At the r2SCAN on HSE06 geometries level, F_N–v_Ga in GaN (charge 0, spin 1/2, about C1 symmetry, nucleus: N with 4 Ga at 1.94 to 1.96 Å, 2.98 Å from the atom with the most spin) shows a quadrupole coupling eQVzz/h of ¹⁴N of 0.07 MHz and a net spin on the atom (in its Voronoi cell) of 0.035 electrons.

At the r2SCAN on HSE06 geometries level, N_O–v_O in Si2N2O (space group Cmc21) (charge +2, spin 1/2, about Cs symmetry, nucleus: N with 3 Si at 1.71 to 1.73 Å, 2.67 Å from the atom with the most spin, mean of 2 alike) shows a quadrupole coupling eQVzz/h of ¹⁴N of -1.76 MHz and a net spin on the atom (in its Voronoi cell) of 0.063 electrons.